Calculated properties

Compound; Method; Remark; d_max(Sc-C) within the adsorbate [Å]; d_max(Sc-H) within the adsorbate [Å]
Sc(cyclo[C(CH2)CHCHCHCH])(MeCp)2 adsorbed on Al/Sc-terminated Al3Sc(111); rev-vdW-DF2; a bond is so stretched that an adsorbate may be little more than its pieces; 2.78; 2.25